Computed values

## OH-terminated a-Al2O3, 7.2 OH/nm², etch step *Al + *OH + HCl(g) → *Al-Cl + H2O(g) (HCl turning OH into H2O), 1.11 nm² surface cell
ωB97M-V//r²SCAN+rVV10 results
remark: not checked against measurements; one patch of a glass that a learned potential made; other bonds change too; the surface is metastable, as it has a lower form
adsorption energy of the reactant in the initial state, negative when bound: -0.44 eV

## lanthanum-doped wurtzite Al0.67Sc0.33N (16.7% of cation sites), Al24Sc16La8N48 SQS (one configuration), (0001) film strained biaxially by -2%, homogeneous +P to -P or reverse switching through the layered hexagonal structure
DFT (LDA) results
remark: not checked against measurements
ferroelectric switching barrier: 303.2 meV per formula unit
energy difference between the reversed and initial states at fixed dopant positions: 0.6 meV per formula unit
P_s along c (ΔP/2): 107.2 μC/cm2